First-principles data

Calculations on an O atom (bonded to 2 In and 1 Zn; 3.34 Å from the defect) at interstitial H (charge +1; as a hydroxyl; nearest metals Zn at 2.5 Å, Zn at 2.5 Å, In at 2.8 Å, In at 2.9 Å and In at 3.1 Å) in amorphous In-Zn oxide (In:Zn = 1:1) with LAK on r2SCAN geometries (remark: such values missed their lab check; a learned potential made the glass) yield a C_Q(¹⁷O) of 4.02 MHz.

Calculations on an O atom (bonded to 3 In and 1 Zn at 2.04 to 2.26 Å) in non-crystalline In–Ga–Zn oxide with [In]:[Ga]:[Zn] = 10:1:1 (defect-free, melt-quenched sample 4) with r2SCAN (remark: such values missed their lab check; a learned potential made the glass) yield a C_Q(¹⁷O) of 1.68 MHz and a quadrupolar asymmetry of 0.73.

With HSE06 on r2SCAN geometries, we obtain for an O atom (bonded to 1 In and 3 Zn; 2.77 Å from the defect) at interstitial H (charge +1; as a hydroxyl; nearest metals Zn at 2.4 Å, Zn at 2.6 Å, Zn at 2.6 Å, In at 2.7 Å and Zn at 2.8 Å) in indium zinc oxide (amorphous, 1 In per 2 Zn) (remark: such values missed their lab check; a learned potential made the glass) a C_Q(¹⁷O) of 2.33 MHz.

Calculations on an O atom (bonded to 1 In, 1 Ga and 1 Zn; 2.77 Å from the defect) at an O vacancy holding one H (charge +1; as H on metal; the missing O was bonded to 1 Ga and 2 Zn; nearest metals Ga at 1.7 Å, Zn at 2.2 Å, Zn at 2.3 Å, Ga at 3.2 Å and Ga at 3.4 Å) in amorphous InGaZnO4 with HSE06 on r2SCAN geometries (remark: such values missed their lab check; a learned potential made the glass) yield a C_Q(¹⁷O) of 5.48 MHz.

Calculations on an O atom (bonded to 2 Ga and 1 Zn at 1.84 to 2.00 Å) in amorphous In-Ga-Zn oxide (In:Ga:Zn = 1:3:2) (defect-free, quenched sample 4) with r2SCAN (remark: such values missed their lab check; a learned potential made the glass) yield a C_Q(¹⁷O) of 5.86 MHz and a quadrupolar asymmetry of 0.41.

Calculations on an O atom (bonded to 1 In and 3 Zn; 3.09 Å from the defect) at an O vacancy holding one H (charge +1; as H on metal; the missing O was bonded to 1 Ga and 3 Zn; nearest metals Zn at 1.7 Å, Zn at 1.9 Å, Zn at 2.2 Å, Ga at 2.9 Å and Zn at 2.9 Å) in non-crystalline In–Ga–Zn oxide with [In]:[Ga]:[Zn] = 1:3:6 with LAK on r2SCAN geometries (remark: such values missed their lab check; a learned potential made the glass; the sign means little, as η is near 1) yield a C_Q(¹⁷O) of -1.72 MHz.

Calculations on an O atom (bonded to 2 In and 2 Zn; 3.41 Å from the defect) at interstitial H (charge -1; as H on metal; nearest metals Zn at 1.7 Å, In at 1.9 Å, Zn at 2.6 Å, Zn at 2.8 Å and Zn at 3.2 Å) in indium zinc oxide (amorphous, 1 In per 3 Zn) with LAK on r2SCAN geometries (remark: such values missed their lab check; a learned potential made the glass; usually not the lowest form at this charge) yield a C_Q(¹⁷O) of 2.03 MHz.

Calculations on an O atom (bonded to 2 In and 2 Zn; 3.51 Å from the defect) at an O vacancy (charge +2; the missing O was bonded to 1 In and 3 Zn; nearest metals Zn at 2.0 Å, In at 2.3 Å, Zn at 2.4 Å, Zn at 2.5 Å and In at 3.6 Å) in non-crystalline In–Ga–Zn oxide with [In]:[Ga]:[Zn] = 5:1:6 with r2SCAN (remark: such values missed their lab check; a learned potential made the glass) yield a C_Q(¹⁷O) of 1.89 MHz and a quadrupolar asymmetry of 0.55.